Computed values

CdSbS2Br in C2/m, (001) surface plane, S termination above Sb and, on the other side, Br termination above Cd; r2SCAN; mean surface energy γ: 0.16 J/m2; half the trace of the mean surface stress tensor (tensile positive): 0.3 N/m
SnHgCu2Te2Se2 in C2, (110) surface plane, half a layer of Hg termination above Te and, on the other side, half a layer of Hg termination above Se; r2SCAN+rVV10; mean surface energy γ: 0.49 J/m2; half the trace of the mean surface stress tensor (tensile positive): 0.0 N/m
AuPdF4 in C2/c, (11-1) surface plane, half a layer of F termination above Au and, on the other side, half a layer of F termination above F and F; r2SCAN; mean surface energy γ: 0.24 J/m2; half the trace of the mean surface stress tensor (tensile positive): -0.1 N/m
PdRhLa in Imma, (001) surface plane, 2 Pd termination above La and, on the other side, La termination above 2 Rh; r2SCAN; mean surface energy γ: 1.32 J/m2; half the trace of the mean surface stress tensor (tensile positive): 1.5 N/m
GaZnON in Pmc21, (011) surface plane, half a layer of O termination above Ga and, on the other side, half a layer of O termination above Zn and O; r2SCAN; mean surface energy γ: 1.98 J/m2; half the trace of the mean surface stress tensor (tensile positive): -1.1 N/m
Mo3TaB2C2 in Amm2, (011) surface plane, Ta termination above C and, on the other side, B termination above B and Mo; r2SCAN; mean surface energy γ: 3.51 J/m2; half the trace of the mean surface stress tensor (tensile positive): 1.3 N/m
Pd4CaSr2Sb3 in P-4m2, (001) surface plane, CaSb termination above Pd and, on the other side, Pd termination above Sr; r2SCAN; mean surface energy γ: 0.74 J/m2; half the trace of the mean surface stress tensor (tensile positive): 1.5 N/m
ThAuSi in P-6m2, (10-11) surface, ending in Au over Th and, on the other side, ending in Si over Th; r2SCAN; mean surface energy γ: 1.25 J/m2; half the trace of the mean surface stress tensor (tensile positive): 0.7 N/m
Y5Al3C4 in P4/mbm, (210) surface, ending in Al (out of AlC) over Y (out of Y3Al), C (out of AlC) and C and, on the other side, ending in Al (out of AlC) over Y2Al (out of Y3Al), C (out of AlC) and C; r2SCAN; mean surface energy γ: 1.51 J/m2; half the trace of the mean surface stress tensor (tensile positive): 0.5 N/m
CoCu2YBa2O7 in Pmmm, (011) surface plane, O termination above CuO and, on the other side, CuO termination above Ba; r2SCAN; mean surface energy γ: 1.08 J/m2; half the trace of the mean surface stress tensor (tensile positive): 1.6 N/m
antiperovskite ZnCo3C, (111) surface plane, C termination above Co3Zn and, on the other side, Co3Zn termination above C; r2SCAN; mean surface energy γ: 2.19 J/m2; half the trace of the mean surface stress tensor (tensile positive): 1.8 N/m
Ir3MnLa2 in R-3m, (10-11) surface plane, Ir termination above La and, on the other side, La termination above MnIr2; r2SCAN; mean surface energy γ: 1.52 J/m2; half the trace of the mean surface stress tensor (tensile positive): 2.6 N/m
Al3Ta2Hf2 in P6/mmm, (0001) surface plane, Ta termination above 2 Hf and, on the other side, 3 Al termination above Ta; r2SCAN; mean surface energy γ: 2.30 J/m2; half the trace of the mean surface stress tensor (tensile positive): 2.5 N/m
TiBa4As4 in P-43n, (100) surface plane, 4 Ba (out of Ba4As2) termination above 2 Ba, 2 As, 4 As and 3 Ti and, on the other side, 2 Ba termination above 2 As (out of Ba4As2) and Ti; r2SCAN+rVV10; mean surface energy γ: 0.78 J/m2; unoccupied surface-state position below the conduction band edge: 0.35 eV; half the trace of the mean surface stress tensor (tensile positive): 0.2 N/m
HfSc2Ba3O9 in P-3m1, (0001) surface plane, BaO3 termination above Sc and, on the other side, Sc termination above BaO3; r2SCAN; mean surface energy γ: 1.44 J/m2; half the trace of the mean surface stress tensor (tensile positive): 0.2 N/m
Zr3NiPt2ZnAl2 in Amm2, (011) surface, ending in half a plane of Zn over ZrNiAl and, on the other side, ending in half a plane of Zn over Pt; r2SCAN; mean surface energy γ: 2.06 J/m2; half the trace of the mean surface stress tensor (tensile positive): 0.9 N/m
Nb5Ta4Zr in P4/mmm, (100) surface plane, ZrTa4 termination above 5 Nb and, on the other side, 5 Nb termination above ZrTa4; r2SCAN; mean surface energy γ: 2.36 J/m2; half the trace of the mean surface stress tensor (tensile positive): 1.0 N/m
Ce3Ni2B2N3 in I4/mmm, (101) surface, ending in N over Ce and Ni and, on the other side, ending in Ce over Ni; r2SCAN; mean surface energy γ: 1.94 J/m2; half the trace of the mean surface stress tensor (tensile positive): 0.2 N/m
Al3Sc in P63/mmc, (10-11) surface plane, Al termination above Sc and, on the other side, 2 Al termination above Al3Sc; r2SCAN; mean surface energy γ: 1.38 J/m2; half the trace of the mean surface stress tensor (tensile positive): 1.7 N/m
Zn2Zr3Y2 in R3m, (01-12) surface plane, Y termination above Zr; r2SCAN; mean surface energy γ: 1.60 J/m2; half the trace of the mean surface stress tensor (tensile positive): 1.8 N/m
Co3Sb4O6F6 in R3, (10-11) surface plane, F (out of OF) termination above F and, on the other side, Sb termination above O (out of OF) and OF; r2SCAN+U; mean surface energy γ: 0.59 J/m2; half the trace of the mean surface stress tensor (tensile positive): 0.4 N/m
Ba3Ge5 in Cmcm, (001) surface, ending in 2 Ba over Ge and, on the other side, ending in Ge over BaGe3; r2SCAN; mean surface energy γ: 0.72 J/m2; half the trace of the mean surface stress tensor (tensile positive): 0.5 N/m
Cd2Ge2AsP3 in C2, (11-1) surface plane, P termination above Ge and, on the other side, P termination above CdGe; r2SCAN; mean surface energy γ: 0.68 J/m2; half the trace of the mean surface stress tensor (tensile positive): 0.8 N/m
AuNi4Tb in F-43m, (111) surface plane, Au termination above Ni and, on the other side, 3 Ni termination above Tb; r2SCAN; mean surface energy γ: 1.82 J/m2; half the trace of the mean surface stress tensor (tensile positive): 0.8 N/m
NiEr2As2 in P63/mmc, (0001) surface plane, NiAs termination above Er and, on the other side, Er termination above As; r2SCAN; mean surface energy γ: 2.04 J/m2; half the trace of the mean surface stress tensor (tensile positive): 2.1 N/m
CdCo3N in Pm-3m, (100) surface plane, CoCd termination above Co2N and, on the other side, Co2N termination above CoCd; r2SCAN; mean surface energy γ: 1.54 J/m2; half the trace of the mean surface stress tensor (tensile positive): 3.3 N/m
InPt2Sr2 in C2/c, (001) surface plane, In termination above Sr and, on the other side, Sr termination above 2 Pt; r2SCAN; mean surface energy γ: 0.93 J/m2; half the trace of the mean surface stress tensor (tensile positive): 1.1 N/m
Sn7Mn5 in I4mm, (101) surface plane, half a layer of Sn termination above Sn and, on the other side, half a layer of Sn termination above Mn; r2SCAN; mean surface energy γ: 0.71 J/m2; half the trace of the mean surface stress tensor (tensile positive): 0.8 N/m
WCo3 in P-6m2, (10-11) surface, ending in Co over Co and Co and, on the other side, ending in W over Co; r2SCAN; mean surface energy γ: 2.22 J/m2; half the trace of the mean surface stress tensor (tensile positive): 2.9 N/m
Gd2Si2O7 in P-1, (001) surface, ending in O over 2 O; r2SCAN; mean surface energy γ: 0.84 J/m2; E − E_VBM of occupied surface states: 0.45 eV; unoccupied surface-state position below the conduction band edge: 0.23 eV; half the trace of the mean surface stress tensor (tensile positive): 2.2 N/m
In4PtPdBa2 in Amm2, (001) surface plane, Ba termination above 2 In and Pd and, on the other side, Ba termination above 2 In and Pt; r2SCAN; mean surface energy γ: 0.60 J/m2; half the trace of the mean surface stress tensor (tensile positive): 0.7 N/m
AlTa4C3 in P63/mmc, (10-11) surface plane, C (out of TaC) termination above C, C, Ta, Ta (out of TaC) and Ta and, on the other side, C (out of TaC) termination above C, Ta, Ta (out of TaC) and Ta; r2SCAN; mean surface energy γ: 3.04 J/m2; half the trace of the mean surface stress tensor (tensile positive): 1.7 N/m